A two-dimensional structure of PbI2 was studied in DFT (PBE), where its ionization energy equals 6.45 eV.
wurtzite ZnO (P63mc, no. 186) was studied in PET-OMAD-S (machine-learned potential), where its bulk modulus equals 143 GPa. Measurements on it find a bulk modulus of 143.5 GPa (zincite, single crystal, 298 K, adiabatic).
trigonal HgMg3S2Te2 (P3m1, no. 156) was studied in PET-OMat-S (machine-learned potential), where its volume equals 29.0 Å³/atom.
Within SevenNet-l3i5 (machine-learned potential), trigonal Ga3PAsSb (P3m1, no. 156) is found to have a bulk modulus of 60 GPa.
orthorhombic ordered Sn0.5Si0.5O2 (Cmmm, no. 65) (+0.8% biaxial strain in the (001) plane) was studied in r2SCAN+D3(BJ), where its volume equals 9.9 Å³/atom.
hexagonal LaNiSnH2 (P63/mmc, no. 194) (+3% uniaxial strain along [0001]) was studied in DFT (PBE), where its volume equals 15.2 Å³/atom.
Within rVV10, Al2B2N3As (Pmm2) (at 2 GPa) is found to have a theoretical band gap of 0.87 eV.
AlGaMgO4 (R3m) was studied in DFT (PBEsol), where its volume equals 10.3 Å³/atom.
Cs2Pb2Cl3Br3 (Cm) (+1.6% biaxial strain in the (100) plane) was studied in DFT-LDA, where its longest distance from Cl to its first shell of neighbours equals 2.849 Å and its strain normal to the (100) plane equals -1.784 %.
Within PBE+D3(BJ), TlVP2Br2 (P-6m2) (on the lattice of InVP2Br2) is found to have a density of states within about 0.2 eV of the Fermi level of 0.502 states/eV per atom.
Within DFT-LDA, CdMgO2 (P4/nmm) is found to have a density of states within about 0.2 eV of the Fermi level of 0.121 states/eV per atom.
tetragonal ordered In0.75Ga0.25Te (I422, no. 97) was studied in DFT (PBEsol), where its formation energy equals -0.21 eV/atom.
tetragonal NaAuTe (P4/nmm, no. 129) was studied in DFT (r2SCAN), where its formation energy equals -0.50 eV/atom.
tetragonal NbZrO4 (P-4m2, no. 115) was studied in BLYP, where its volume equals 11.6 Å³/atom.
Within SCAN, monoclinic TaWMo2 (P2/m, no. 10) is found to have a density of states within about 0.2 eV of the Fermi level of 0.383 states/eV per atom and a mean Fermi velocity of 7.788 10⁵ m/s.
WGeSi (Pmc21) was studied in PET-OMAD-S (machine-learned potential), where its shear modulus (Hill average) equals 129.4 GPa and its Young's modulus (Hill average) equals 317.9 GPa.